Simulation summary

r2SCAN+rVV10 gives a loss peak (mostly the bend of OH bonded to Hf and Si) in the infrared difference spectrum (after less before, reacting groups only, field normal to the surface, 20 cm-1 line width) of the step O-HfCl3* + O → O-HfOCl2* + Cl (earlier: HfCl4 binds at O-H and loses Cl as HCl) on α-cristobalite SiO<sub>2</sub>(101) surface with 4.9 single silanol groups per nm² (slab model with a cell area of 1.6 nm²) (remark: such values missed their lab check in r2SCAN+rVV10; the product may have lower forms) a harmonic wavenumber of 1136 cm-1. DFT-PBEsol predicts that the band of the wag of H bonded to Ge and Si (mixed with the torsion of GeH2 bonded to Ge; one mode per cell) at the reacting site after the step Ge2H6(g) → Ge2H5* + H* (at neighbouring atoms of two dimers in one row (bare Si and bare Ge)) on clean Si(001)-2×1 (2.4 nm² cell) (remark: the product may have lower forms) has a harmonic wavenumber of 718 cm-1.